RbNa2PuI6 (space group R3) / r2SCAN+rVV10 shifted to the HSE06 gap / n∞ 1.80 / optical permittivity ε_opt 3.25 / RI at 589 nm 1.84 / Δn (long-wavelength limit) 0.008 / birefringence at 589 nm 0.009 / Abbe's number 27
SrNiCo2F8 (space group P2/m) / r2SCAN+U shifted to the HSE06 gap / refractive index n at 20° from [100] (λ = 589 nm) 1.51 / index of refraction at 589 nm for light polarized 21° from the c-axis 1.53 / refractive index along the b axis at 589 nm 1.54